Calculated properties

Compound  Space group  Theory  Result  experiment
B1 CaO  -  SevenNet-0 (machine-learned potential)  polycrystalline shear modulus in the Voigt-Reuss-Hill approximation 68.69 GPa; Young's modulus E in the Hill approximation 168.9 GPa; c$_{11}$ 194.6 GPa; c$_{12}$ 58.64 GPa; c$_{44}$ 69.18 GPa; ν$_{VRH}$ 0.229  shear modulus 76.1 GPa (lime, polycrystal, 298 K, 98% dense, ultrasonic interferometry), Young's modulus 181 GPa (polycrystal, 273 K), C11 221.89 GPa (rock salt, 298 K, sound velocities), C12 62 GPa (200 K), C44 80.32 GPa (rock salt, 298 K, sound velocities), Poisson's ratio 0.23
hexagonal KLuO$_2$  P6$_3$/mmc, No. 194  MACE-MPA-0 (machine-learned potential)  polycrystalline shear modulus in the Voigt-Reuss-Hill approximation 51.04 GPa; Young's modulus E in the Hill approximation 127.9 GPa; c$_{11}$ 190.6 GPa; c$_{12}$ 54.57 GPa; c$_{13}$ 31.29 GPa; c$_{33}$ 167.2 GPa  -
orthorhombic Mg$_2$Co$_4$AsP$_3$  Amm2, No. 38  MACE-MPA-0 (machine-learned potential)  polycrystalline shear modulus in the Voigt-Reuss-Hill approximation 36.79 GPa; Young's modulus E in the Hill approximation 100.8 GPa; ω$_{max}$(Γ) of the simulation cell 426.0 cm⁻¹; ΔH$_{mix}$ relative to MgCo$_2$P$_2$ (I4/mmm) and MgCo$_2$As$_2$ (I4/mmm) 9.506 meV atom⁻¹; ν$_{VRH}$ 0.369; polycrystalline longitudinal sound velocity 5.615 km/s  -
orthorhombic Ta$_4$NbGe  Amm2, No. 38  PET-OMat-S (machine-learned potential)  polycrystalline shear modulus in the Voigt-Reuss-Hill approximation 51.56 GPa; Young's modulus E in the Hill approximation 141.0 GPa; ω$_{max}$(Γ) of the simulation cell 210.5 cm⁻¹; ΔH$_{mix}$ relative to Nb$_5$Ge (Cmmm) and Ta$_5$Ge (Cmmm) 1.736 meV atom⁻¹; ν$_{VRH}$ 0.368; polycrystalline longitudinal sound velocity 4.214 km/s  -
orthorhombic Pd$_2$PtNi$_5$  Cmmm, No. 65  MACE-MPA-0 (machine-learned potential)  polycrystalline shear modulus in the Voigt-Reuss-Hill approximation 79.42 GPa; Young's modulus E in the Hill approximation 209.8 GPa; ω$_{max}$(Γ) of the simulation cell 234.1 cm⁻¹; ΔH$_{mix}$ relative to Pt$_3$Ni$_5$ (Cmmm) and Pd$_3$Ni$_5$ (Cmmm) 3.740 meV atom⁻¹; ν$_{VRH}$ 0.321; polycrystalline longitudinal sound velocity 5.134 km/s  -
cubic Ba$_3$Ru$_4$Ga$_4$  I-43m, No. 217  SG4  polycrystalline shear modulus in the Voigt-Reuss-Hill approximation 29.56 GPa; Young's modulus E in the Hill approximation 78.53 GPa; c$_{11}$ 100.6 GPa; c$_{12}$ 64.03 GPa; c$_{44}$ 40.81 GPa  -
trigonal InGaSb$_2$  P3m1, No. 156  MACE-MPA-0 (machine-learned potential)  polycrystalline shear modulus in the Voigt-Reuss-Hill approximation 21.80 GPa; Young's modulus E in the Hill approximation 56.20 GPa; c$_{11}$ 74.73 GPa; c$_{12}$ 34.59 GPa; c$_{13}$ 23.80 GPa; c$_{33}$ 85.79 GPa  -
Pd3Pt3AlIn  C2/m  SevenNet-0 (machine-learned potential)  polycrystalline shear modulus in the Voigt-Reuss-Hill approximation 47.15 GPa; Young's modulus E in the Hill approximation 130.4 GPa; ω$_{max}$(Γ) of the simulation cell 185.6 cm⁻¹; ΔH$_{mix}$ relative to Pd$_6$AlIn (Fm-3m) and Pt$_6$AlIn (Fm-3m) -26.54 meV atom⁻¹; ν$_{VRH}$ 0.383; polycrystalline longitudinal sound velocity 4.260 km/s  -
tetragonal SrZnSb$_2$  I4/mmm, No. 139  GGA-PBEsol  polycrystalline shear modulus in the Voigt-Reuss-Hill approximation 24.08 GPa; Young's modulus E in the Hill approximation 60.85 GPa; c$_{11}$ 94.16 GPa; c$_{12}$ 38.18 GPa; c$_{13}$ 23.84 GPa; c$_{33}$ 50.36 GPa  -
Y2Cu3AlGa  Cm  PET-MAD-S 1.6 (machine-learned potential)  polycrystalline shear modulus in the Voigt-Reuss-Hill approximation 35.39 GPa; Young's modulus E in the Hill approximation 91.92 GPa; ω$_{max}$(Γ) of the simulation cell 302.5 cm⁻¹; ΔH$_{mix}$ relative to Y$_2$Cu$_3$Ga$_2$ (C2/m) and Y$_2$Cu$_3$Al$_2$ (C2/m) 3.310 meV atom⁻¹; ν$_{VRH}$ 0.299; polycrystalline longitudinal sound velocity 4.484 km/s  -
trigonal Cs$_2$KI$_3$  P-3m1, No. 164  PET-OMat-S (machine-learned potential)  polycrystalline shear modulus in the Voigt-Reuss-Hill approximation 4.34 GPa; Young's modulus E in the Hill approximation 11.17 GPa; c$_{11}$ 13.83 GPa; c$_{12}$ 5.25 GPa; c$_{13}$ 7.00 GPa; c$_{33}$ 12.75 GPa  -
Mn3Fe4Co  Pmm2  MACE-MPA-0 (machine-learned potential)  polycrystalline shear modulus in the Voigt-Reuss-Hill approximation 80.79 GPa; Young's modulus E in the Hill approximation 205.2 GPa; ω$_{max}$(Γ) of the simulation cell 221.2 cm⁻¹; ΔH$_{mix}$ relative to Mn$_3$Fe$_5$ (Pmm2) and Mn$_3$Co$_5$ (Pmm2) 19.46 meV atom⁻¹; ν$_{VRH}$ 0.270; polycrystalline longitudinal sound velocity 5.433 km/s  -
tetragonal Pd$_3$Te  I-4, No. 82  MACE-MPA-0 (machine-learned potential)  polycrystalline shear modulus in the Voigt-Reuss-Hill approximation 11.60 GPa; Young's modulus E in the Hill approximation 33.74 GPa; c$_{11}$ 133.9 GPa; c$_{12}$ 117.7 GPa; c$_{13}$ 114.4 GPa; c$_{33}$ 134.3 GPa  -
monoclinic Zn$_2$In$_4$SeS$_7$  Pm, No. 6  MACE-MPA-0+D3(BJ) (machine-learned potential)  polycrystalline shear modulus in the Voigt-Reuss-Hill approximation 16.29 GPa; Young's modulus E in the Hill approximation 44.04 GPa; ω$_{max}$(Γ) of the simulation cell 377.0 cm⁻¹; ΔH$_{mix}$ relative to ZnIn$_2$S$_4$ (R3m) and ZnIn$_2$Se$_4$ (R3m) 2.366 meV atom⁻¹; ν$_{VRH}$ 0.352  -
monoclinic Pb$_6$S$_2$TeSe$_3$  Cm, No. 8  GGA-PBEsol  polycrystalline shear modulus in the Voigt-Reuss-Hill approximation 29.74 GPa; Young's modulus E in the Hill approximation 75.30 GPa; ω$_{max}$(Γ) of the simulation cell 193.9 cm⁻¹; ΔH$_{mix}$ relative to Pb$_3$STe$_2$ (P-3m1) and Pb$_3$SSe$_2$ (P-3m1) 5.768 meV atom⁻¹; ν$_{VRH}$ 0.266; polycrystalline longitudinal sound velocity 3.374 km/s  -
orthorhombic NiPd$_7$Cu$_2$  Amm2, No. 38  MACE-MPA-0 (machine-learned potential)  polycrystalline shear modulus in the Voigt-Reuss-Hill approximation 53.04 GPa; Young's modulus E in the Hill approximation 142.0 GPa; ω$_{max}$(Γ) of the simulation cell 204.6 cm⁻¹; ΔH$_{mix}$ relative to Pd$_4$Cu (I4/mmm) and Ni$_4$Cu (I4/mmm) 7.919 meV atom⁻¹; ν$_{VRH}$ 0.339; polycrystalline longitudinal sound velocity 4.505 km/s  -
Pd4BiAs3  Imm2  PET-MAD-S 1.6 (machine-learned potential)  polycrystalline shear modulus in the Voigt-Reuss-Hill approximation 23.84 GPa; Young's modulus E in the Hill approximation 66.69 GPa; ν$_{VRH}$ 0.399; polycrystalline longitudinal sound velocity 3.824 km/s; transverse acoustic velocity v$_T$ in polycrystalline form 1.569 km/s; Debye temperature from elastic wave velocities 200.2 K  -
tetragonal K$_2$NaSbO$_4$  I-4, No. 82  GGA-PBEsol  polycrystalline shear modulus in the Voigt-Reuss-Hill approximation 7.66 GPa; Young's modulus E in the Hill approximation 21.03 GPa; c$_{11}$ 73.19 GPa; c$_{12}$ 17.16 GPa; c$_{13}$ 30.08 GPa  -
CuAgSiSSe2  P21  PET-OMAD-S (machine-learned potential)  polycrystalline shear modulus in the Voigt-Reuss-Hill approximation 19.48 GPa; Young's modulus E in the Hill approximation 53.04 GPa; ω$_{max}$(Γ) of the simulation cell 439.4 cm⁻¹; ΔH$_{mix}$ relative to Cu$_2$SiSSe$_2$ (Cmc21) and Ag$_2$SiSSe$_2$ (Cmc21) 4.662 meV atom⁻¹; ν$_{VRH}$ 0.361; polycrystalline longitudinal sound velocity 4.152 km/s  -
rhombohedral CsRb$_2$Ag$_3$AsP  R3m, No. 160  PET-OMat-S (machine-learned potential)  polycrystalline shear modulus in the Voigt-Reuss-Hill approximation 5.37 GPa; Young's modulus E in the Hill approximation 14.58 GPa; ω$_{max}$(Γ) of the simulation cell 284.1 cm⁻¹; ΔH$_{mix}$ relative to CsRb$_2$Ag$_3$As$_2$ (R-3m) and CsRb$_2$Ag$_3$P$_2$ (R-3m) 0.550 meV atom⁻¹; ν$_{VRH}$ 0.357; polycrystalline longitudinal sound velocity 2.249 km/s  -
tetragonal Al$_2$SiTe  I-42d, No. 122  HSE  polycrystalline shear modulus in the Voigt-Reuss-Hill approximation 33.07 GPa; Young's modulus E in the Hill approximation 83.49 GPa; c$_{11}$ 88.62 GPa; c$_{12}$ 43.27 GPa; c$_{13}$ 42.57 GPa; c$_{33}$ 93.04 GPa  -
HoFe3BC  P6_3/mmc  PET-OMat-S (machine-learned potential)  polycrystalline shear modulus in the Voigt-Reuss-Hill approximation 113.2 GPa; Young's modulus E in the Hill approximation 289.5 GPa; ω$_{max}$(Γ) of the simulation cell 672.4 cm⁻¹; ΔH$_{mix}$ relative to HoFe$_3$B$_2$ (P6/mmm) and HoFe$_3$C$_2$ (P6/mmm) 16.84 meV atom⁻¹; ν$_{VRH}$ 0.279; polycrystalline longitudinal sound velocity 6.299 km/s  -
monoclinic CoNi$_2$  C2/c, No. 15  MACE-MPA-0 (machine-learned potential)  polycrystalline shear modulus in the Voigt-Reuss-Hill approximation 111.9 GPa; Young's modulus E in the Hill approximation 287.4 GPa; ν$_{VRH}$ 0.284; polycrystalline longitudinal sound velocity 6.452 km/s; transverse acoustic velocity v$_T$ in polycrystalline form 3.545 km/s; Debye temperature from elastic wave velocities 529.7 K  -
triclinic BaSrCu$_2$O$_3$  P-1, No. 2  MACE-MPA-0+D3(BJ) (machine-learned potential)  polycrystalline shear modulus in the Voigt-Reuss-Hill approximation 17.74 GPa; Young's modulus E in the Hill approximation 47.62 GPa; ω$_{max}$(Γ) of the simulation cell 744.2 cm⁻¹; ΔH$_{mix}$ relative to Ba$_2$Cu$_2$O$_3$ (C2/m) and Sr$_2$Cu$_2$O$_3$ (C2/m) 12.42 meV atom⁻¹; ν$_{VRH}$ 0.342; polycrystalline longitudinal sound velocity 3.916 km/s  -
monoclinic Zr$_5$SSe$_9$  Cm, No. 8  PET-MAD-S 1.6+D3(BJ) (machine-learned potential)  polycrystalline shear modulus in the Voigt-Reuss-Hill approximation 23.26 GPa; Young's modulus E in the Hill approximation 57.43 GPa; ω$_{max}$(Γ) of the simulation cell 296.2 cm⁻¹; ν$_{VRH}$ 0.235  -
orthorhombic Pt$_6$Cu$_5$Sb  Immm, No. 71  PET-OMat-S (machine-learned potential)  polycrystalline shear modulus in the Voigt-Reuss-Hill approximation 57.73 GPa; Young's modulus E in the Hill approximation 156.6 GPa; ν$_{VRH}$ 0.356; polycrystalline longitudinal sound velocity 4.103 km/s; transverse acoustic velocity v$_T$ in polycrystalline form 1.939 km/s; Debye temperature from elastic wave velocities 266.3 K  -
cubic ZrTi$_3$Ni$_4$Ge$_4$  P-43m, No. 215  PBE0  polycrystalline shear modulus in the Voigt-Reuss-Hill approximation 94.51 GPa; Young's modulus E in the Hill approximation 237.3 GPa; ω$_{max}$(Γ) of the simulation cell 298.0 cm⁻¹; ΔH$_{mix}$ relative to TiNiGe (F-43m) and ZrNiGe (F-43m) 18.09 meV atom⁻¹; ν$_{VRH}$ 0.256; polycrystalline longitudinal sound velocity 6.442 km/s  -
cubic Zr$_4$Au$_4$Al$_3$Ga  P-43m, No. 215  r²SCAN  polycrystalline shear modulus in the Voigt-Reuss-Hill approximation 58.71 GPa; Young's modulus E in the Hill approximation 152.7 GPa; ΔH$_{mix}$ relative to ZrAuGa (F-43m) and ZrAuAl (F-43m) -0.288 meV atom⁻¹; ν$_{VRH}$ 0.301; polycrystalline longitudinal sound velocity 4.862 km/s; transverse acoustic velocity v$_T$ in polycrystalline form 2.595 km/s  -
CoPdNi  C2/m  EAM (force field)  polycrystalline shear modulus in the Voigt-Reuss-Hill approximation 49.36 GPa; Young's modulus E in the Hill approximation 134.5 GPa; ν$_{VRH}$ 0.363; polycrystalline longitudinal sound velocity 4.809 km/s; transverse acoustic velocity v$_T$ in polycrystalline form 2.232 km/s; Debye temperature from elastic wave velocities 322.3 K  -
orthorhombic CsPS$_3$  Immm, No. 71  r²SCAN  polycrystalline shear modulus in the Voigt-Reuss-Hill approximation 5.07 GPa; Young's modulus E in the Hill approximation 12.88 GPa; ν$_{VRH}$ 0.271; polycrystalline longitudinal sound velocity 2.424 km/s; transverse acoustic velocity v$_T$ in polycrystalline form 1.359 km/s; Debye temperature from elastic wave velocities 142.6 K  -
rhombohedral Cs$_4$BeAs$_2$  R-3m, No. 166  PBE0+SOC  polycrystalline shear modulus in the Voigt-Reuss-Hill approximation 6.08 GPa; Young's modulus E in the Hill approximation 15.84 GPa; c$_{11}$ 22.53 GPa; c$_{12}$ 10.68 GPa; c$_{13}$ 5.57 GPa; c$_{33}$ 32.12 GPa  -
monoclinic PtCo$_2$Ru$_2$Al$_5$  C2/m, No. 12  PET-OMat-S (machine-learned potential)  polycrystalline shear modulus in the Voigt-Reuss-Hill approximation 65.61 GPa; Young's modulus E in the Hill approximation 172.8 GPa; ω$_{max}$(Γ) of the simulation cell 373.6 cm⁻¹; ν$_{VRH}$ 0.317; polycrystalline longitudinal sound velocity 5.718 km/s; transverse acoustic velocity v$_T$ in polycrystalline form 2.961 km/s  -